We ran PBEsol+DMFT on Heusler Co₂FeSi and found that its largest lasting moment of a d shell in the paramagnet is 2.480 μB and its largest instantaneous moment of a d shell is 2.694 μB.
We ran r2SCAN on Pt₇Co₄ [P-1] and found that its spin polarisation near the Fermi level is -47.83 % and its largest spin moment on one atom is 2.185 μB.
We ran HSE06 on ordered Mg₀.₅Zn₁.₅La [P4/mmm] and found that its density of states within about 0.2 eV of the Fermi level is 0.722 states/eV per atom.
When Ga₄Al₂AsSb₅ [C2] ((001) biaxial strain, ε = +0.5%) is calculated with HSE06, the longest distance from Sb to its first shell of neighbours is 2.676 Å and the strain normal to the (001) plane is -0.347 %.
We ran PBEsol on CsRbBi₂O₅ [P1] and found that its lattice constant a is 5.873 Å, its lattice constant b is 6.659 Å, its lattice constant c is 6.757 Å, its density is 5.828 g/cm³ and its mean distance to the nearest neighbour is 2.266 Å.
When Zr₂PdPtGe₂ [Pmc2₁] is calculated with rev-vdW-DF2, the density of states within about 0.4 eV of the Fermi level is 0.299 states/eV per atom.
We ran LDA on TaNbS [P4mm] and found that its calculated band gap is 0.00 eV.
When Ba2Mn2O5 [P4/mmm] is calculated with r2SCAN (remark: not the ground state), the volume is 14.1 Å³ per atom.
We ran PBEsol on BaSr₂FeO₅ [Immm] (collinear AFM, moments changing sign from one (110) plane to the next) and found that its density of states within about 0.4 eV of the Fermi level is 0.474 states/eV per atom, its spin polarisation near the Fermi level is -3.06 %, its largest spin moment on one atom is 2.401 μB and its energy relative to the ferromagnetic start is 180.2 meV per Fe atom.
We ran vdW-DF-cx on NbMn₂Te₆ [C2/m] and found that its net magnetic moment is 0.48 μB per atom.
When MnPtPd₂ [P4/mmm] is calculated with PBEsol+DMFT, the calculated band gap is 0.00 eV.
When CsAlSe2O8 [P-3m1] (at 8 GPa) is calculated with RS-DDH, the calculated smallest direct gap is 7.192 eV and the median energy of the optical transitions is 15.59 eV.
We ran EAM (force field) on Pt₄Ni [I4/mmm] and found that its volume is 14.1 Å³ per atom.
Experiment gives CaTiO3 (monoclinic) a formation enthalpy of -1662 kJ/mol. We ran revTPSS on cubic perovskite CaTiO₃ (remark: doubtful: it includes the strain energy of another functional's geometry) and found that its formation energy is -3.13 eV per atom.
When kyanite (Al₂SiO₅) (-0.8% [100] uniaxial strain) is calculated with r2SCAN, the hole mass (harmonic mean over directions) is 2.445 m_e, the energy relative to the unstrained cell is 0.753 meV/atom and the uniaxial stress, positive in tension is -2.894 GPa.
We ran r2SCAN on HfVNi₄Si₄ [Cmmm] (remark: doubtful: a missing or small moment may come from starting with too little spin, or none) and found that its density of states within about 0.2 eV of the Fermi level is 0.639 states/eV per atom.
When InMnGaBr6 [P312] is calculated with LDA (remark: without LO-TO splitting), the highest zone-center phonon frequency is 209 cm⁻¹.
When Ag₂Zn₅Al [Pbam] (+3% biaxial strain parallel to (010), zero out-of-plane strain) is calculated with r²SCAN-L, the density of states within about 0.4 eV of the Fermi level is 0.306 states/eV per atom.
We ran LDA on Hg8SeTe7 [Pmm2] and found that its volume is 33.7 Å³ per atom.
When Cu₂CdCl₄ [I-42m] is calculated with mTASK, the calculated smallest direct gap is 2.168 eV.
When Hf₂VC₂N [Imm2] is calculated with MS-PBEl (remark: doubtful: it includes the strain energy of another functional's geometry), the formation energy is -0.97 eV per atom.
When Ta₂CrGe₃C₆ [P3m1] is calculated with PBEsol+DMFT, the largest lasting moment of a d shell in the paramagnet is 1.966 μB and the largest instantaneous moment of a d shell is 2.557 μB.
When PtSeTe [P3m1] is calculated with r²SCAN+rVV10, the volume is 22.7 Å³ per atom.
We ran r2SCAN on TiRuAl2 [F-43m] and found that its volume is 14.3 Å³ per atom.
When NbRuCoPt [Pmmm] ((001) biaxial strain, ε = -1.5%) is calculated with BEEF-vdW, the volume is 14.1 Å³ per atom.
When Hf₅N₄ [I4/m] is calculated with r2SCAN, the lattice constant a is 7.093 Å, the lattice constant c is 4.559 Å, the density is 13.73 g/cm³, the mean distance to the nearest neighbour is 2.197 Å, the shortest distance from N to its first shell of neighbours is 2.189 Å and the longest distance from N to its first shell of neighbours is 2.280 Å.
When ordered Ba₀.₅Sr₀.₅Si₂ [P6/mmm] is calculated with PBEsol, the formation energy is -0.40 eV per atom.
We ran HSE06 on ordered Pb₂SnS₁.₅Se₁.₅ [Cm] and found that its lattice constant a is 22.23 Å, its lattice constant b is 4.252 Å, its lattice constant c is 7.481 Å, its density is 6.970 g/cm³, its mean distance to the nearest neighbour is 2.821 Å and its β of the conventional cell is 109.5 °.
When C3Si7 [Cm] (+1.6% biaxial strain in the (001) plane) is calculated with r2SCAN, the longest distance from C to its first shell of neighbours is 2.034 Å and the strain normal to the (001) plane is -0.860 %.
We ran PET-OMat-S (machine-learned potential) on IrNiCu₂ [C2/m] ((100) biaxial strain, ε = -2%) and found that its volume is 12.0 Å³ per atom.
We ran PBEsol on Lu₃Pb₇ [Cmmm] and found that its shear modulus (Hill average) is 20.95 GPa, its Young's modulus (Hill average) is 56.08 GPa, its Poisson's ratio (Hill average) is 0.338, its longitudinal speed of sound in a polycrystal is 2.649 km/s, its transverse speed of sound in a polycrystal is 1.310 km/s and its elastic Debye temperature is 146.2 K.
When delafossite AgInO₂ ((11-20) biaxial strain, ε = -3%) is calculated with r2SCAN, the mean electron effective mass is 0.35 electron masses.